formula; system; method; remark; log10 of the uptake rate on Mo(110) over that on SiO2 (250 °C); log10 of the uptake rate on Mo(110) over that on SiO2 (400 °C); log10 of the uptake rate on Mo(110) over that on SiO2 (550 °C)
bare molybdenum(110) versus amorphous SiO2, OH coverage 4.1 nm⁻²; "initial uptake of MoCl5 after the inhibitor imidazole (100 Pa; a full layer wherever it stays), precursor supplied at 10 Pa"; transition-state theory on optB88-vdW//r2SCAN+rVV10 (no better than guessing on published processes); "r2SCAN+rVV10 missed its lab check on sticking probabilities; first steps on ideal surfaces, not a film's selectivity; one patch of a glass that a learned potential made; the slab has a lower form; this approach missed its lab check on selectivity; uptake on Mo(110) may be too high; uptake on SiO2 may be too low"; 0.0; 0.4; 1.0